Simulation summary

Ti3Bi2La2O12 (#42) by r2SCAN → density 7.01 g/cm³, energy above competing phases -2 meV/atom, cohesive energy 6.18 eV/atom
rock-salt thorium monocarbide by r2SCAN → density 10.51 g/cm³, energy above competing phases -2 meV/atom, cohesive energy 7.19 eV/atom, states at Fermi level 0.40 per eV per atom [expt.: density 10.67 g/cm³ (cubic, theoretical), cohesive energy 7.35 eV per atom (cubic, atomization energy from thermochemical data at 298 K)]
Cs2SiSe4 (#12) by r2SCAN → density 3.96 g/cm³, energy above competing phases -24 meV/atom, cohesive energy 3.35 eV/atom
B2 indium nitride by r2SCAN → density 8.48 g/cm³, energy above competing phases 1210 meV/atom, cohesive energy 2.48 eV/atom, states at Fermi level 0.45 per eV per atom [expt.: InN (wurtzite, P63mc): density 6.88 g/cm³ (300 K), cohesive energy 3.99 eV per atom]
ScLaSe3 (#63) by r2SCAN → density 5.51 g/cm³, cohesive energy 5.28 eV/atom
TaTiN2 (#166) by r2SCAN → density 10.58 g/cm³, energy above competing phases 157 meV/atom, cohesive energy 7.05 eV/atom, states at Fermi level 0.41 per eV per atom
NiCu2O3 (#12) by r²SCAN+U → density 6.64 g/cm³
NaK3H4 (#221) by r2SCAN → density 1.45 g/cm³, energy above competing phases 39 meV/atom, cohesive energy 1.87 eV/atom
C14 Laves phase Be2Cr, treated as non-magnetic by r2SCAN → density 4.47 g/cm³, cohesive energy 3.84 eV/atom, states at Fermi level 0.363 per eV per atom [expt.: Be2Cr (P63/mmc): density 4.245 g/cm³ (X-ray density)]
BaGeTeO6 (#149) by r2SCAN → density 5.44 g/cm³, energy above competing phases -55 meV/atom, cohesive energy 4.76 eV/atom
CaPd4Ti2O13 (P-1) by r2SCAN → density 5.23 g/cm³, cohesive energy 4.70 eV/atom
AlOCl (Pmmn) by r2SCAN → density 2.83 g/cm³, energy above competing phases -1 meV/atom, cohesive energy 5.21 eV/atom [expt.: density 2.6 g/cm³ (powder, X-ray density, X-ray diffraction)]